Computed values

Crystal & Space group & System & Functional & E_vac − E_F [eV] \\
\hline
LaNiPdSi2 & I-4m2 & (101) surface, ending in La over Ni & r²SCAN & 1.98 \\
Ce3TiSb5 & P63/mcm & (10-11) surface, ending in TiSb2 over Ce & r2SCAN+rVV10 & 4.36 \\
Hf4C3N & R-3m & (0001) surface, ending in half a plane of N over Hf & r²SCAN & 5.00 \\
MgZr3N & Pm-3m & (100) surface, ending in Zr2N over MgZr & r²SCAN & 3.34 \\